Calculated properties

Compound  Space group  Functional  Result
TiNiP  P-62m  r2SCAN  Ti magnetic moment 0.27 Bohr magnetons; Ni magnetic moment 0.09 Bohr magnetons
WFe14Ge  Cmmm  r2SCAN  W magnetic moment -0.54 Bohr magnetons; Ge magnetic moment -0.08 Bohr magnetons